Simulation summary

- Co3 Fe8 Mn4 Ni1 (I4mm): SevenNet-l3i5 (machine-learned potential) (remark: doubtful: it relaxed to a cell whose proportions differ from the given one's by over 8%) ΔHf -0.04 eV atom⁻¹
- indium monoselenide (Pnnm): PBE0 theoretical band gap 1.40 eV; vs experiment: InSe (layered): band gap 1.29 eV (indirect)
- Hf2TiMoC4 (C2/m), (010) surface, 7.9 Å film: DFT (PBEsol) work function Φ 3.63 eV
- As1 Mn2 O8 P1 (Amm2): DFT (PBE) volume per atom 11.7 A^3/atom
- Pb2 Se3 Sn1 (100) surface (I4/mmm), 4.3 Å film: DFT-LDA (remark: doubtful: it includes the strain energy of another functional's geometry) surface energy per unit area 0.32 J/m2
- Ba2 Cu2 La1 O8 Ta1 (P4/mmm), substitutional F impurity at the O site (2-fold site), 1 in 16: DFT (PBE) a-axis lattice constant 4.023 Å, unit-cell parameter c 12.54 Å, mean dopant–neighbour distance over the 2 closest atoms 2.135 Å, relative variation of the volume per atom 3.113 %
- platinum(II) sulfide (101) surface (P4_2/mmc), 12.1 Å film: HSE06@PBE ionization potential (IP) 6.21 eV
- As1 P1 Ru2 (010) surface (Pmn2_1), 5.6 Å film: SevenNet-0 (machine-learned potential) surface energy per unit area 1.22 J/m2
- As1 Nb1 P1 Ta1 (010) surface (Imm2), 6.9 Å film: rev-vdW-DF2 (remark: doubtful: it includes the strain energy of another functional's geometry) surface energy per unit area 2.66 J/m2
- Cd1 Mg1 S2 (R-3m), substitutional In impurity at the Cd site, 1 in 7: DFT-LDA (remark: doubtful: it includes the strain energy of another functional's geometry) substitutional energy 0.37 eV
- Ga2 In1 Sb3 (010) surface (Cm), 13.5 Å film: DFT (PBEsol) CBM depth below vacuum 3.84 eV
- CrN (I4/mmm), C substituting for N, 1 in 16: vdW-DF net spin magnetization integrated over the cell 2.687 Bohr magnetons, highest spin magnetic moment among all atomic sites 2.207 Bohr magnetons
- RuNiGe2 (Pmn21), Pt substituting for Ru, 1 in 8: PET-OMAD-S (machine-learned potential) substitutional energy 0.00 eV
- silicon-XII (10-10) surface, 3.4 Å film, hydrogen-capped: PW91 ionization potential (IP) 5.49 eV
- lead selenite (P2_1/m): DFT-LDA CBM effective mass 0.50 m_0
- Ge2SeTe (Cm): PET-OMat-S (machine-learned potential) ΔHf -0.16 eV atom⁻¹
- Hg1 Sn1 Sr2 (I4/mmm): DFT (PBE) theoretical band gap 0.32 eV
- WZ indium phosphide, substitutional Ge impurity at the In site, 1 in 18: SevenNet-l3i5 (machine-learned potential) substitutional energy 0.38 eV
- alpha-zirconium (0001) surface, 15.4 Å film: optB88-vdW (remark: doubtful: it includes the strain energy of another functional's geometry) surface energy per unit area 1.84 J/m2; vs experiment: Zr (α (hcp), P63/mmc): mean surface energy 1.9 J/m²
- wurtzite boron nitride (10-10) surface, 6.6 Å film: DFT (PBEsol) CBM depth below vacuum 1.43 eV; vs experiment: BN (cubic, F-43m): electron affinity -0.3 eV
- In3Ga3P2As4 (P2), Si substituting for P, 1 in 4: PBE+D3 theoretical occupied-unoccupied gap 0.000 eV
- C1 N2 Ti3 (10-10) surface (P-3m1), 5.2 Å film: DFT (PBEsol) work function Φ 3.84 eV
- Al1 Ga1 N1 P1 (P3m1), substitutional Sn impurity at the Ga site, under +2% of biaxial strain in the (0001) plane (on the ordered crystal's own axes), 1 in 9: DFT (PBEsol) a-axis lattice constant 3.526 Å, unit-cell parameter c 5.812 Å, mean dopant–nearest-neighbour distance 2.129 Å, relative variation of the volume per atom 1.172 %
- HfZrC2 (P4/mmm), (110) surface, 9.4 Å film: SCAN (remark: doubtful: it includes the strain energy of another functional's geometry) surface energy per unit area 1.85 J/m2